Compound  Case  Functional  Remark  Result
monoclinic HfO2  tungsten in an interstitial position (W_i)  G0W0 from r²SCAN + r²SCAN relaxation energies  a lower state may be missing; spin-orbit coupling matters here, and is left out; less sure for a partly filled d or f shell; an unsure finite-size correction; a charge may not be stable; the host's gap may be too narrow; not converged with the cell's size; not checked against measurements  transition level above valence band (+5/+4) 2.06 eV; transition level above valence band (+4/+3) 2.24 eV
zinc blende SiC  zinc in an interstitial position (Zn_i)  r²SCAN with HSE06 band edges + a hydrogenic model with r²SCAN's band mass  a lower state may be missing  transition level above valence band (+2/+1) 2.06 eV; transition level below conduction band (+2/+1) 0.17 eV; transition level above valence band (+1/0) 2.19 eV; transition level below conduction band (+1/0) 0.04 eV